DFT results

Task: estimate the r2SCAN result for W substituting for Sc in ScNiZn4 (space group Pmma) (1 in 4).
Answer: substitution energy 2.96 eV

Q: What does SevenNet-l3i5 (machine-learned potential) give for Si-site As (6-fold site) in Ir₆ScSi₄ (space group P-6m2) (site fraction 1/12)?
A: The substitution energy is 1.10 eV.